DFT results

At the SOGGA level, a neutral vacancy on the phosphorus sublattice in SrAuP (I-4m2, tetragonal) (30 atoms/cell) shows an electronic DOS in a window of about ±0.4 eV centered on the Fermi energy of 0.251 states/eV per atom. According to r2SCAN+rVV10, a neutral Fe vacancy (site 1 of 4) in Fe15Pd (Pm-3m) (32-atom cell) has an electronic DOS in a window of about ±0.4 eV centered on the Fermi energy of 0.634 states/eV per atom, an electron spin polarization in an energy window around E_F of -60.87 %, a total magnetic moment per cell of 79.67 μ_B and a largest atomic spin magnetic moment of 2.989 μ_B. According to rev-vdW-DF2, Pd3Ni4Ge4 (Imm2) has an electronic DOS in a window of about ±0.4 eV centered on the Fermi energy of 0.428 states/eV per atom. According to BEEF-vdW, a substitutional arsenic impurity at the nitrogen site in Sc2TiSnN (P4/mmm, tetragonal) (1 out of 6) has an electronic DOS in a window of about ±0.4 eV centered on the Fermi energy of 0.883 states/eV per atom.